rhombohedral Ga5Al2P3Sb4 (R3m, no. 160) (at 4.5 GPa) was studied in r2SCAN, where its change in cell volume equals -5.949 %.